Relaxed structures from a DFT study of the reaction GaCl(g) + H* → GaHCl* (insertion in a surface bond) at a surface N atom on H-covered GaN(000-1)

They can include metastable forms and reference structures, such as a clean host or a free molecule. Learned potentials proposed many of the starting structures, and made any amorphous part.

A slab (ClGa49H27N51), relaxed in r2SCAN+rVV10 with the first 45 atoms held:
128
Lattice="11.0051 0 0 -5.5026 9.5307 0 0 0 27.5" pbc="T T F"
H 0.884 0.057 6
H 2.359 0.795 6
H 7.762 2.325 6
H 6.386 3.234 6
H 7.861 3.972 6
H 2.26 5.502 6
H 0.884 6.411 6
H 2.359 7.149 6
H -3.243 8.679 6
N 1.834 0 6.337
N 7.337 3.177 6.337
N 1.834 6.354 6.337
H 7.337 0 6.707
H -0.917 1.588 6.707
H 4.586 1.588 6.707
H 1.834 3.177 6.707
H -0.917 4.765 6.707
H 4.585 4.765 6.707
H -3.668 6.354 6.707
H -0.917 7.942 6.707
H 4.585 7.942 6.707
Ga 1.834 0 8.277
Ga 7.337 0 8.277
Ga -0.917 1.588 8.277
Ga 4.586 1.588 8.277
Ga 1.834 3.177 8.277
Ga 7.337 3.177 8.277
Ga -0.917 4.765 8.277
Ga 4.585 4.765 8.277
Ga -3.668 6.354 8.277
Ga 1.834 6.354 8.277
Ga -0.917 7.942 8.277
Ga 4.585 7.942 8.277
N 3.668 0 8.915
N 9.171 0 8.915
N 0.917 1.588 8.915
N 6.42 1.588 8.915
N -1.834 3.177 8.915
N 3.668 3.177 8.915
N 0.917 4.765 8.915
N 6.42 4.765 8.915
N -1.834 6.354 8.915
N 3.668 6.354 8.915
N -4.585 7.942 8.915
N 0.917 7.942 8.915
Ga 9.17 0 10.849
Ga 3.669 3.176 10.849
Ga -1.834 6.354 10.849
Ga 3.666 0 10.862
Ga 0.919 1.586 10.861
Ga 6.422 1.593 10.865
Ga 9.165 3.178 10.864
Ga 0.919 4.77 10.864
Ga 6.422 4.76 10.864
Ga 3.663 6.353 10.864
Ga -4.584 7.945 10.861
Ga 0.92 7.938 10.865
N 1.834 0 11.511
N 7.337 0 11.502
N -0.916 1.588 11.503
N 4.585 1.587 11.505
N 1.833 3.176 11.503
N 7.337 3.177 11.518
N -0.917 4.765 11.502
N 4.585 4.765 11.502
N -3.669 6.355 11.503
N 1.834 6.353 11.518
N -0.918 7.943 11.505
N 4.587 7.942 11.503
Ga 7.324 0 13.444
Ga -0.918 1.595 13.442
Ga 4.591 1.583 13.447
Ga 1.829 3.181 13.442
Ga -0.912 4.756 13.443
Ga 4.591 4.775 13.443
Ga 7.332 6.349 13.442
Ga -0.911 7.948 13.447
Ga 4.584 7.935 13.442
Ga 1.839 0 13.45
Ga 7.336 3.176 13.471
Ga 1.834 6.355 13.471
N 3.667 0 14.103
N 9.17 0 14.096
N 0.917 1.588 14.099
N 6.415 1.581 14.099
N -1.823 3.176 14.099
N 3.668 3.179 14.096
N 0.912 4.755 14.099
N 6.415 4.776 14.099
N -1.835 6.351 14.095
N 3.679 6.355 14.099
N -4.585 7.943 14.099
N 0.912 7.95 14.099
Ga 9.158 0 16.017
Ga 0.931 1.556 16.029
Ga 3.675 3.179 16.017
Ga -1.828 6.352 16.017
Ga -4.571 7.974 16.03
Ga 3.64 0 16.053
Ga 6.455 1.653 16.063
Ga 9.094 3.18 16.058
Ga 6.454 4.699 16.058
Ga 0.952 4.832 16.058
Ga 3.592 6.35 16.058
Ga 0.952 7.878 16.063
N 7.33 0 16.642
N -0.918 1.589 16.633
N 4.586 1.593 16.624
N 1.832 3.172 16.639
N -0.916 4.76 16.64
N 4.587 4.77 16.64
N -3.671 6.359 16.639
N -0.916 7.938 16.624
N 4.585 7.942 16.633
N 1.835 0 16.712
N 7.337 3.179 16.679
N 1.835 6.352 16.679
H 4.564 1.548 17.646
H -0.939 7.982 17.646
H 7.335 0 17.662
H 10.086 1.565 17.654
H 1.848 3.178 17.66
H 4.578 4.749 17.66
H -0.924 4.781 17.66
H -3.655 6.352 17.659
H 4.583 7.965 17.654
Ga 1.507 0.002 18.766
Cl -1.728 9.528 19.411
